Computed values

As measured, C (Fd-3m) has a bulk modulus of 443 GPa (diamond).
Q: What does rSCAN give for C (Fd-3m)?
A: The bulk modulus is 456 GPa.

Q: What does SevenNet-0 (machine-learned potential) give for Nb2Se5 (I4/mmm)?
A: The bulk modulus is 50 GPa.

Q: What does PET-OMat-S (machine-learned potential) give for W6CdSnSe6 (P-6)?
A: The bulk modulus is 43 GPa.

Q: What does SevenNet-l3i5 (machine-learned potential) give for BaSrNI (R3m)?
A: The bulk modulus is 36 GPa.

Task: estimate the SevenNet-0 (machine-learned potential) result for Ga5Al2SbAs6 (R3m).
Answer: bulk modulus 55 GPa

Q: What does SevenNet-l3i5 (machine-learned potential) give for AlNbCSi (R3m) (remark: doubtful: it relaxed to a cell whose proportions differ from the given one's by over 8%)?
A: The bulk modulus is 175 GPa.

Experimentally, AlSb (F-43m) has a bulk modulus of 58.2 GPa (zincblende).
Q: What does rev-vdW-DF2 give for B3 aluminium antimonide?
A: The bulk modulus is 49 GPa.

Task: estimate the PBE+rVV10L result for Sc3GaC (Pm-3m).
Answer: bulk modulus 103 GPa

Task: estimate the PBEsol result for 3C-BaCrO3 (remark: not the ground state).
Answer: bulk modulus 182 GPa

Task: estimate the SevenNet-0+D3(BJ) (machine-learned potential) result for Ga2TeSe (P-6m2).
Answer: bulk modulus 27 GPa

Task: estimate the PET-OMat-S (machine-learned potential) result for CrTi6C4Nb (P-6m2).
Answer: bulk modulus 184 GPa

Task: estimate the MACE-MPA-0 (machine-learned potential) result for Hf3Zr4Sn (Pmm2).
Answer: bulk modulus 102 GPa